Simulation summary

Task: estimate the rVV10 result for cubic perovskite potassium niobate.
Answer: stiffness matrix element C33 383 GPa, stiffness matrix element C44 91.5 GPa and stiffness matrix element C66 91.5 GPa
Measurements on it find a C44 of 90 GPa (cubic perovskite).